First-principles data

Compound; System; Theory; Remark; Result
hydroxylated α-cristobalite SiO2(101) (single silanols, 4.9 OH/nm²); "O atom (in Cl3H2HfO3Ti; bonded to H and Hf; accepting an H bond from O) of the adsorbed product of the step Hf-O-H* + TiCl4 → Hf-O-TiCl3* + HCl (earlier: HfCl4 binds at O-H and loses Cl as HCl, then H2O replaces the grafted group's Cl with OH, releasing HCl (three times)), θ = 0.61 nm⁻²"; r²SCAN ΔSCF on r²SCAN+rVV10 geometries; "its lab check passed, but had no case like this; the product may have lower forms"; "E_B(O 1s) (adsorbate-free surface E_vac = 0, calibrated to one experimental line) 538.19 eV; O 1s chemical shift referenced to the substrate's own O 1s line 0.22 eV; O 1s initial-state shift vs. the substrate line 0.30 eV; final-state relaxation term in BE(O 1s) − BE(substrate O 1s) -0.08 eV"
Cl–Si(100)(2×1) with one Si–Cl bond per dimer atom; "O atom (in C3H6O2; bonded to H and C) of reacted EtCOOH (inserted into a surface Si-Si bond), θ = 0.85 nm⁻²"; PBEsol ΔSCF on r²SCAN+rVV10 geometries; other products may be lower; E_B(O 1s) (adsorbate-free surface E_vac = 0, calibrated to one experimental line) 538.25 eV
α-Al2O3 (0001) (hydroxylated, bridging OH: 15.3 nm⁻²); "surface O atom (bonded to 2 H and 2 Al; donating an H bond to Cl, donating an H bond to O; level with the adsorbate-free surface's top heavy atom) beside intact adsorbed Si2Cl6, θ = 0.73 nm⁻²"; HSE06 ΔSCF on r²SCAN+rVV10 geometries; "its lab check passed, but had no case like this; partly dissociated, with a bond stretched by over 18%; a bond of the surface opens"; "E_B(O 1s) (adsorbate-free surface E_vac = 0, calibrated to one experimental line) 537.59 eV; O 1s chemical shift referenced to the substrate's own O 1s line 3.43 eV"
O(2×1)/Mo(110) with threefold-hollow adsorption at θ_O = 0.5; "surface O atom (bonded to 3 Mo, and to Mo of the adsorbate; 0.1 Å above the adsorbate-free surface's top heavy atom) beside reacted MoF6 (split into F4Mo (on Mo and O) and 2 × F (on Mo)), θ = 0.89 nm⁻²"; PBEsol ΔSCF on r²SCAN+rVV10 geometries; "its lab check passed, but had no case like this; other products may be lower"; binding energy E_b of the oxygen 1s level with respect to the Fermi energy after calibration to one experimental line 531.25 eV
amorphous HfO2 with 6.7 OH groups/nm²; "surface O atom (bonded to H and Hf, and to Zr of the adsorbate; level with the adsorbate-free surface's top heavy atom; one of 2 alike) beside reacted Zr(NMe2)4 (turned into C8H25N4Zr (with H from the slab, on Hf and O)), θ = 0.84 nm⁻²"; HSE06 ΔSCF on r²SCAN+rVV10 geometries; "its lab check passed, but had no case like this; one small patch, and a learned potential made the glass; other products may be lower"; "E_B(O 1s) (adsorbate-free surface E_vac = 0, calibrated to one experimental line) 536.29 eV; O 1s chemical shift referenced to the substrate's own O 1s line 1.94 eV"
amorphous HfO2/amorphous SiO2 stack sandwiched between TiN(001) electrodes with 1.7 additional oxygen atoms/nm²; "O atom (bonded to 1 Si at 1.59 Å and 1 Ti at 1.85 Å with an angle of 157°; 2.0 Å into the amorphous SiO2 from the electrode's outer plane) in a stack"; PBEsol ΔSCF on r²SCAN geometries; "atoms' shifts narrowly missed their lab check; one small model of the interface; the oxide's binding energies are probably too high"; binding energy of the oxygen 1s core level from the Fermi energy, calibrated using one experimental line 530.58 eV
bare Ir(111); O atom (bonded to 2 O, and to Ir of the surface) of intact adsorbed O3, coverage 0.98 per nm²; RPBE ΔSCF on r²SCAN+rVV10 geometries; at best metastable, as a reacted form is lower; binding energy E_b of the oxygen 1s level with respect to the Fermi energy after calibration to one experimental line 532.80 eV
amorphous InGaZnO4 with 6.9 OH groups/nm²; "surface O atom (bonded to H, and to C of the adsorbate; 1.3 Å above the adsorbate-free surface's top heavy atom) beside reacted CO (turned into CHO2 (with OH from the slab, on In and Zn)), θ = 0.86 nm⁻²"; PBEsol ΔSCF on r²SCAN+rVV10 geometries; "its lab check passed, but had no case like this; one small patch, and a learned potential made the glass; the surface is metastable, as it has a lower form; other products may be lower"; "E_B(O 1s) (adsorbate-free surface E_vac = 0, calibrated to one experimental line) 539.04 eV; O 1s chemical shift referenced to the substrate's own O 1s line 4.40 eV"